{"formula": "NbSi2", "sg": "P6222", "case": "free-standing 0.78 nm thick (10-11) film, 20 atomic layers, both faces Si-terminated and cut 0.67 Å above the next Si layer, 300 K, current along [11-2-3]", "xc": "PBEsol on rescaled r2SCAN geometries", "remark": "not checked against measurements; partly reconstructed from the ideal cut", "ballistic conductance normalised to width [G₀/nm]": 1.86, "ballistic conductance per unit area [×10¹⁵ S/m²]": 0.185, "bulk-normalized ballistic conductance per area": 0.490, "electrical conductivity normalized to the bulk value for the same constant relaxation time": 0.215}
{"formula": "PtAl", "sg": "P213, #198", "case": "freestanding 0.73 nm thick membrane with (100) surface orientation, made, 6 atomic layers, both faces Al/Pt-terminated and cut 0.92 Å above the next Al/Pt layer, with 4.2 N atoms/nm² adsorbed in an ordered layer on the top face, 300 K, current along the more conductive in-plane <100> axis", "xc": "DFT (r2SCAN)", "remark": "not checked against measurements; the adsorbed layer is unstable against desorbing as molecules", "ballistic conductance per unit width for a Fermi level shift of -0.2 eV [G₀/nm]": 3.01, "ballistic conductance per unit width for a Fermi level shift of -0.1 eV [G₀/nm]": 2.97, "ballistic conductance per unit width for a Fermi level shift of +0.1 eV [G₀/nm]": 3.73, "ballistic conductance per unit width for a Fermi level shift of +0.2 eV [G₀/nm]": 2.97}
{"formula": "OsSi", "sg": "Pm-3m, #221", "case": "freestanding 0.44 nm thick membrane with (100) surface orientation, made, 3 atomic layers, both faces Si-terminated, 300 K, current along [010]", "xc": "PBEsol + non-self-consistent spin-orbit coupling on rescaled r2SCAN geometries", "remark": "not checked against measurements", "ballistic conductance normalised to width [G₀/nm]": 4.32, "ballistic conductance per unit area [×10¹⁵ S/m²]": 0.760, "bulk-normalized ballistic conductance per area": 2.14, "electrical conductivity normalized to the bulk value for the same constant relaxation time": 1.37}
{"formula": "W2N", "sg": "I41/amd, #141", "case": "freestanding 1.13 nm thick membrane with (101) surface orientation, made, 18 atomic layers, both faces W-terminated and cut 0.94 Å above the next N/W layer, 300 K, current along [010]", "xc": "PBEsol + non-self-consistent spin-orbit coupling on rescaled r2SCAN geometries", "remark": "not checked against measurements; functionals differ widely on its moments", "ballistic conductance normalised to width [G₀/nm]": 5.92, "ballistic conductance per unit area [×10¹⁵ S/m²]": 0.408, "bulk-normalized ballistic conductance per area": 0.458, "electrical conductivity normalized to the bulk value for the same constant relaxation time": 0.214}
{"formula": "Pt2Si", "sg": "I4/mmm", "case": "free-standing 0.41 nm thick (112) film, 2 atomic layers, 300 K, current along [1-10]", "xc": "PBEsol + non-self-consistent spin-orbit coupling on rescaled r2SCAN geometries", "remark": "not checked against measurements", "ballistic conductance normalised to width [G₀/nm]": 2.57, "ballistic conductance per unit area [×10¹⁵ S/m²]": 0.491, "bulk-normalized ballistic conductance per area": 0.953, "electrical conductivity normalized to the bulk value for the same constant relaxation time": 0.493}
{"formula": "CuAl2", "sg": "I4/mcm, #140", "case": "freestanding 0.8 nm thick membrane with (100) surface orientation, made, 8 atomic layers, both faces Al-terminated and cut 1.09 Å above the next Al layer, with 3.5 O atoms/nm² adsorbed in an ordered layer on the top face, 300 K, current along [001]", "xc": "DFT (r2SCAN)", "remark": "not checked against measurements; partly reconstructed from the ideal cut", "ballistic conductance normalised to width [G₀/nm]": 4.90, "ballistic conductance per unit area [×10¹⁵ S/m²]": 0.475, "bulk-normalized ballistic conductance per area": 0.426, "electrical conductivity normalized to the bulk value for the same constant relaxation time": 0.264, "ballistic conductance relative to the clean film along the same crystal direction": 0.599}
{"formula": "TaP", "sg": "I41md, #109", "case": "freestanding 1.14 nm thick membrane with (001) surface orientation, made, 8 atomic layers, unlike faces with the top one Ta-terminated, with 9 Cl atoms/nm² adsorbed in an ordered layer on the top face, 300 K, current along the less conductive in-plane <100> axis", "xc": "PBEsol + non-self-consistent spin-orbit coupling on rescaled r2SCAN geometries", "remark": "not checked against measurements", "ballistic conductance per unit width for a Fermi level shift of -0.2 eV [G₀/nm]": 5.03, "ballistic conductance per unit width for a Fermi level shift of -0.1 eV [G₀/nm]": 4.56, "ballistic conductance per unit width for a Fermi level shift of +0.1 eV [G₀/nm]": 2.80, "ballistic conductance per unit width for a Fermi level shift of +0.2 eV [G₀/nm]": 2.16}
{"formula": "MoP", "sg": "P-6m2", "case": "free-standing 1.13 nm thick (11-20) film, 7 atomic layers, with 5.6 Cl atoms/nm² adsorbed in an ordered layer on the top face, 300 K, current along [0001]", "xc": "DFT (r2SCAN)", "remark": "not checked against measurements; magnetic here, unlike the bulk, perhaps spuriously; functionals differ widely on its moments; the adsorbed atoms are so close that they probably repel and overlap", "ballistic conductance per unit width for a Fermi level shift of -0.2 eV [G₀/nm]": 6.56, "ballistic conductance per unit width for a Fermi level shift of -0.1 eV [G₀/nm]": 6.45, "ballistic conductance per unit width for a Fermi level shift of +0.1 eV [G₀/nm]": 7.76, "ballistic conductance per unit width for a Fermi level shift of +0.2 eV [G₀/nm]": 7.11}
{"formula": "Co", "sg": "P63/mmc, #194", "case": "freestanding 0.79 nm thick membrane with (0001) surface orientation, made, 4 atomic layers, with 9.6 Cl atoms/nm² adsorbed in an ordered layer on the top face, 300 K, current along [1-100]", "xc": "DFT-PBEsol", "remark": "not checked against measurements; a lower magnetic state may have been missed; the adsorbed atoms are so close that they probably repel and overlap", "ballistic conductance per unit width for a Fermi level shift of -0.2 eV [G₀/nm]": 10.2, "ballistic conductance per unit width for a Fermi level shift of -0.1 eV [G₀/nm]": 10.6, "ballistic conductance per unit width for a Fermi level shift of +0.1 eV [G₀/nm]": 12.7, "ballistic conductance per unit width for a Fermi level shift of +0.2 eV [G₀/nm]": 13.2}
{"formula": "CoSi", "sg": "P213, #198", "case": "freestanding 1.1 nm thick membrane with (100) surface orientation, made, 20 atomic layers, both faces Co/Si-terminated and cut 0.87 Å above the next Co/Si layer, with 5.2 N atoms/nm² adsorbed in an ordered layer on the top face, 300 K, current along the less conductive in-plane <100> axis", "xc": "RPBE on rescaled r2SCAN geometries", "remark": "not checked against measurements; functionals differ widely on its moments", "ballistic conductance per unit width for a Fermi level shift of -0.2 eV [G₀/nm]": 3.82, "ballistic conductance per unit width for a Fermi level shift of -0.1 eV [G₀/nm]": 3.60, "ballistic conductance per unit width for a Fermi level shift of +0.1 eV [G₀/nm]": 3.49, "ballistic conductance per unit width for a Fermi level shift of +0.2 eV [G₀/nm]": 3.84}
{"formula": "ZrSi2", "sg": "Cmcm, #63", "case": "freestanding 1.91 nm thick membrane with (110) surface orientation, made, 32 atomic layers, both faces Si-terminated and cut 0.37 Å above the next Si layer, 300 K, current along [001]", "xc": "PBEsol + non-self-consistent spin-orbit coupling on rescaled r2SCAN geometries", "remark": "not checked against measurements", "ballistic conductance normalised to width [G₀/nm]": 5.60, "ballistic conductance per unit area [×10¹⁵ S/m²]": 0.229, "bulk-normalized ballistic conductance per area": 0.608, "electrical conductivity normalized to the bulk value for the same constant relaxation time": 0.323}
{"formula": "W", "sg": "Im-3m, #229", "case": "freestanding 1.12 nm thick membrane with (110) surface orientation, made, 5 atomic layers, with 7 O atoms/nm² adsorbed in an ordered layer on the top face, 300 K, current along [1-1-1]", "xc": "PBEsol on rescaled r2SCAN geometries", "remark": "not checked against measurements", "ballistic conductance per unit width for a Fermi level shift of -0.2 eV [G₀/nm]": 11.5, "ballistic conductance per unit width for a Fermi level shift of -0.1 eV [G₀/nm]": 11.6, "ballistic conductance per unit width for a Fermi level shift of +0.1 eV [G₀/nm]": 13.6, "ballistic conductance per unit width for a Fermi level shift of +0.2 eV [G₀/nm]": 13.7}
{"formula": "Pt2Al3", "sg": "P-3m1, #164", "case": "freestanding 3.11 nm thick membrane with (0001) surface orientation, made, 30 atomic layers, both faces Al-terminated and cut 0.97 Å above the next Pt layer, 300 K, current along [1-100]", "xc": "DFT (r2SCAN)", "remark": "not checked against measurements", "ballistic conductance normalised to width [G₀/nm]": 19.1, "ballistic conductance per unit area [×10¹⁵ S/m²]": 0.476, "bulk-normalized ballistic conductance per area": 0.986, "electrical conductivity normalized to the bulk value for the same constant relaxation time": 0.927}
{"formula": "Cu3Al", "sg": "Pmmn, #59", "case": "freestanding 0.84 nm thick membrane with (100) surface orientation, made, with the a axis shorter than b, 4 atomic layers, 300 K, current along [001]", "xc": "DFT (r2SCAN)", "remark": "not checked against measurements", "ballistic conductance per unit width for a Fermi level shift of -0.2 eV [G₀/nm]": 9.51, "ballistic conductance per unit width for a Fermi level shift of -0.1 eV [G₀/nm]": 9.38, "ballistic conductance per unit width for a Fermi level shift of +0.1 eV [G₀/nm]": 10.3, "ballistic conductance per unit width for a Fermi level shift of +0.2 eV [G₀/nm]": 9.96}
{"formula": "Ru2Al3", "sg": "I4/mmm, #139", "case": "freestanding 0.36 nm thick membrane with (101) surface orientation, made, 6 atomic layers, both faces Al-terminated and cut 0.58 Å above the next Al layer, 300 K, current along [010]", "xc": "RPBE on rescaled r2SCAN geometries", "remark": "not checked against measurements; partly reconstructed from the ideal cut", "ballistic conductance per unit width for a Fermi level shift of -0.2 eV [G₀/nm]": 3.47, "ballistic conductance per unit width for a Fermi level shift of -0.1 eV [G₀/nm]": 3.25, "ballistic conductance per unit width for a Fermi level shift of +0.1 eV [G₀/nm]": 2.70, "ballistic conductance per unit width for a Fermi level shift of +0.2 eV [G₀/nm]": 2.59}
{"formula": "Pd2Al3", "sg": "P-3m1, #164", "case": "freestanding 0.44 nm thick membrane with (10-10) surface orientation, made, 4 atomic layers, both faces Al-terminated, 300 K, current along [0001]", "xc": "RPBE on rescaled r2SCAN geometries", "remark": "not checked against measurements", "ballistic conductance per unit width for a Fermi level shift of -0.2 eV [G₀/nm]": 1.18, "ballistic conductance per unit width for a Fermi level shift of -0.1 eV [G₀/nm]": 0.955, "ballistic conductance per unit width for a Fermi level shift of +0.1 eV [G₀/nm]": 1.74, "ballistic conductance per unit width for a Fermi level shift of +0.2 eV [G₀/nm]": 1.84}
{"formula": "TaC", "sg": "Fm-3m", "case": "free-standing 0.67 nm thick (100) film, 3 atomic layers, 300 K, current along [001]", "xc": "DFT (r2SCAN)", "remark": "not checked against measurements", "ballistic conductance per unit width for a Fermi level shift of -0.2 eV [G₀/nm]": 7.35, "ballistic conductance per unit width for a Fermi level shift of -0.1 eV [G₀/nm]": 7.47, "ballistic conductance per unit width for a Fermi level shift of +0.1 eV [G₀/nm]": 7.83, "ballistic conductance per unit width for a Fermi level shift of +0.2 eV [G₀/nm]": 8.01}
{"formula": "Re", "sg": "P63/mmc, #194", "case": "freestanding 0.63 nm thick membrane with (10-11) surface orientation, made, 6 atomic layers, both faces Re-terminated and cut 0.35 Å above the next layer, 300 K, current along [11-2-3]", "xc": "PBEsol + non-self-consistent spin-orbit coupling on rescaled r2SCAN geometries", "remark": "not checked against measurements", "ballistic conductance per unit width for a Fermi level shift of -0.2 eV [G₀/nm]": 6.42, "ballistic conductance per unit width for a Fermi level shift of -0.1 eV [G₀/nm]": 5.89, "ballistic conductance per unit width for a Fermi level shift of +0.1 eV [G₀/nm]": 6.20, "ballistic conductance per unit width for a Fermi level shift of +0.2 eV [G₀/nm]": 7.55}
{"formula": "ScAl", "sg": "Pm-3m, #221", "case": "freestanding 2.39 nm thick membrane with (110) surface orientation, made, 10 atomic layers, 300 K, current along [001]", "xc": "PBEsol on rescaled r2SCAN geometries", "remark": "not checked against measurements", "ballistic conductance normalised to width [G₀/nm]": 11.6, "ballistic conductance per unit area [×10¹⁵ S/m²]": 0.380, "bulk-normalized ballistic conductance per area": 1.02, "electrical conductivity normalized to the bulk value for the same constant relaxation time": 0.911}
{"formula": "Al3Hf", "sg": "I4/mmm, #139", "case": "freestanding 0.66 nm thick membrane with (001) surface orientation, made, D022 structure, 3 atomic layers, both faces Al-terminated, 300 K, current along [010]", "xc": "DFT (r2SCAN)", "remark": "not checked against measurements", "ballistic conductance per unit width for a Fermi level shift of -0.2 eV [G₀/nm]": 3.49, "ballistic conductance per unit width for a Fermi level shift of -0.1 eV [G₀/nm]": 3.80, "ballistic conductance per unit width for a Fermi level shift of +0.1 eV [G₀/nm]": 6.11, "ballistic conductance per unit width for a Fermi level shift of +0.2 eV [G₀/nm]": 6.23}
{"formula": "Ta2N", "sg": "P-3m1", "case": "free-standing 1.17 nm thick (01-11) film, 15 atomic layers, both faces Ta-terminated and cut 0.18 Å above the next N layer, 300 K, current along [11-2-3]", "xc": "RPBE on rescaled r2SCAN geometries", "remark": "not checked against measurements", "ballistic conductance per unit width for a Fermi level shift of -0.2 eV [G₀/nm]": 6.91, "ballistic conductance per unit width for a Fermi level shift of -0.1 eV [G₀/nm]": 7.11, "ballistic conductance per unit width for a Fermi level shift of +0.1 eV [G₀/nm]": 9.87, "ballistic conductance per unit width for a Fermi level shift of +0.2 eV [G₀/nm]": 10.5}
{"formula": "CoSi2", "sg": "Fm-3m, #225", "case": "freestanding 1.13 nm thick membrane with (110) surface orientation, made, 6 atomic layers, with 5 Cl atoms/nm² adsorbed in an ordered layer on the top face, 300 K, current along [001]", "xc": "RPBE on rescaled r2SCAN geometries", "remark": "not checked against measurements", "ballistic conductance normalised to width [G₀/nm]": 4.80, "ballistic conductance per unit area [×10¹⁵ S/m²]": 0.326, "bulk-normalized ballistic conductance per area": 0.414, "electrical conductivity normalized to the bulk value for the same constant relaxation time": 0.187, "ballistic conductance relative to the clean film along the same crystal direction": 0.888}
{"formula": "OsAl", "sg": "Pm-3m, #221", "case": "freestanding 1.48 nm thick membrane with (110) surface orientation, made, 7 atomic layers, 300 K, current along [001]", "xc": "DFT (r2SCAN)", "remark": "not checked against measurements", "ballistic conductance normalised to width [G₀/nm]": 21.9, "ballistic conductance per unit area [×10¹⁵ S/m²]": 1.14, "bulk-normalized ballistic conductance per area": 0.909, "electrical conductivity normalized to the bulk value for the same constant relaxation time": 0.708}
{"formula": "RhSi", "sg": "Pnma", "case": "free-standing 0.46 nm thick (010) film, 3 atomic layers, 300 K, current along [100]", "xc": "DFT (r2SCAN)", "remark": "not checked against measurements; magnetic here, unlike the bulk, perhaps spuriously; functionals differ widely on its moments", "ballistic conductance per unit width for a Fermi level shift of -0.2 eV [G₀/nm]": 1.81, "ballistic conductance per unit width for a Fermi level shift of -0.1 eV [G₀/nm]": 2.20, "ballistic conductance per unit width for a Fermi level shift of +0.1 eV [G₀/nm]": 3.76, "ballistic conductance per unit width for a Fermi level shift of +0.2 eV [G₀/nm]": 3.64}
{"formula": "NbAs", "sg": "I41md, #109", "case": "freestanding 2.95 nm thick membrane with (001) surface orientation, made, 20 atomic layers, unlike faces with the top one Nb-terminated, with 8.3 O atoms/nm² adsorbed in an ordered layer on the top face, 300 K, current along the more conductive in-plane <100> axis", "xc": "PBEsol on rescaled r2SCAN geometries", "remark": "not checked against measurements", "ballistic conductance per unit width for a Fermi level shift of -0.2 eV [G₀/nm]": 9.76, "ballistic conductance per unit width for a Fermi level shift of -0.1 eV [G₀/nm]": 7.92, "ballistic conductance per unit width for a Fermi level shift of +0.1 eV [G₀/nm]": 6.43, "ballistic conductance per unit width for a Fermi level shift of +0.2 eV [G₀/nm]": 7.70}
{"formula": "TaSi2", "sg": "P6222, #180", "case": "freestanding 2.4 nm thick membrane with (0001) surface orientation, made, 11 atomic layers, 300 K, current along [10-10]", "xc": "RPBE on rescaled r2SCAN geometries", "remark": "not checked against measurements", "ballistic conductance per unit width for a Fermi level shift of -0.2 eV [G₀/nm]": 11.3, "ballistic conductance per unit width for a Fermi level shift of -0.1 eV [G₀/nm]": 12.2, "ballistic conductance per unit width for a Fermi level shift of +0.1 eV [G₀/nm]": 12.3, "ballistic conductance per unit width for a Fermi level shift of +0.2 eV [G₀/nm]": 11.7}
{"formula": "PdSi", "sg": "Pnma", "case": "free-standing 1.21 nm thick (010) film, 7 atomic layers, 300 K, current along [100]", "xc": "RPBE on rescaled r2SCAN geometries", "remark": "not checked against measurements", "ballistic conductance per unit width for a Fermi level shift of -0.2 eV [G₀/nm]": 6.57, "ballistic conductance per unit width for a Fermi level shift of -0.1 eV [G₀/nm]": 7.83, "ballistic conductance per unit width for a Fermi level shift of +0.1 eV [G₀/nm]": 7.82, "ballistic conductance per unit width for a Fermi level shift of +0.2 eV [G₀/nm]": 7.76}
{"formula": "WC", "sg": "P-6m2, #187", "case": "freestanding 0.71 nm thick membrane with (0001) surface orientation, made, 5 atomic layers, both faces W-terminated, with 6.8 F atoms/nm² adsorbed in an ordered layer on the top face, 300 K, current along [1-100]", "xc": "DFT (r2SCAN)", "remark": "not checked against measurements", "ballistic conductance per unit width for a Fermi level shift of -0.2 eV [G₀/nm]": 4.30, "ballistic conductance per unit width for a Fermi level shift of -0.1 eV [G₀/nm]": 4.45, "ballistic conductance per unit width for a Fermi level shift of +0.1 eV [G₀/nm]": 5.16, "ballistic conductance per unit width for a Fermi level shift of +0.2 eV [G₀/nm]": 4.19}